KCdZnBr5 [C2/c]
functional: r2SCAN+rVV10
number of 4p electrons per bromine atom in filled states: 5.7
normalized first moment of the occupied Br 4p projected density of states about the VBM: -1.25 eV

Mg5PdAu2 [Pbam]
functional: r2SCAN
ρλ along the worst axis: 12.2 ×10⁻¹⁶ Ω m²

Al7BN8 [Cm]
functional: r2SCAN
mean Bader basin volume V_Bader of Al: 3.7 Å^3
mean Bader basin volume V_Bader of B: 2.2 Å^3
mean Bader basin volume V_Bader of N: 16.1 Å^3

Sm2DyYN4 [P2/m]
functional: r2SCAN
atomic volume: 15.4 Å3/atom